{"formula": "Zr3Co3In", "sg": "Cmcm", "xc": "r2SCAN", "net magnetization [Bohr magnetons per atom]": 0.00}
{"formula": "wurtz-stannite Cu2CdSiSe4", "xc": "HSE06", "net magnetization [Bohr magnetons per atom]": 0.00}
{"formula": "BaLa2Te3", "sg": "P-3m1", "xc": "r2SCAN", "net magnetization [Bohr magnetons per atom]": 0.00}
{"formula": "high-pressure orthorhombic FeP4", "xc": "r2SCAN", "net magnetization [Bohr magnetons per atom]": 0.00}
{"formula": "CaZn2Ge2", "sg": "I4/mmm", "xc": "r²SCAN+rVV10", "net magnetization [Bohr magnetons per atom]": 0.00}
{"formula": "Ti3MoRh", "sg": "Cmcm", "xc": "r2SCAN", "remark": "the magnetic order is undecided", "net magnetization [Bohr magnetons per atom]": 0.00}
{"formula": "orthorhombic BaPbO3", "xc": "HSEsol", "net magnetization [Bohr magnetons per atom]": 0.00}
{"formula": "Hf2Pd3Cu", "sg": "P4mm", "xc": "r2SCAN", "net magnetization [Bohr magnetons per atom]": 0.00}
{"formula": "AuCl2", "sg": "P-1", "xc": "r²SCAN+rVV10", "net magnetization [Bohr magnetons per atom]": 0.00}
{"formula": "Sr4TiN4", "sg": "P-1", "xc": "r²SCAN+rVV10", "net magnetization [Bohr magnetons per atom]": 0.00}
{"formula": "SrZrSe3", "sg": "Pnma", "xc": "r²SCANh", "net magnetization [Bohr magnetons per atom]": 0.00}
{"formula": "Dy3Pd2Ge3", "sg": "Cmcm", "xc": "r2SCAN", "remark": "4f moments left out", "net magnetization [Bohr magnetons per atom]": 0.00}
{"formula": "K4MgCl6", "sg": "Im-3m", "xc": "r²SCAN+rVV10", "net magnetization [Bohr magnetons per atom]": 0.00}
{"formula": "GdMgGaO4", "sg": "Pnma", "xc": "r2SCAN", "remark": "the magnetic order is undecided", "net magnetization [Bohr magnetons per atom]": 0.00}
{"formula": "HfMnSi", "sg": "Pnma", "xc": "r2SCAN", "net magnetization [Bohr magnetons per atom]": 0.00}
{"formula": "Sc7Si2Te2", "sg": "Imm2", "xc": "r2SCAN", "net magnetization [Bohr magnetons per atom]": 0.00}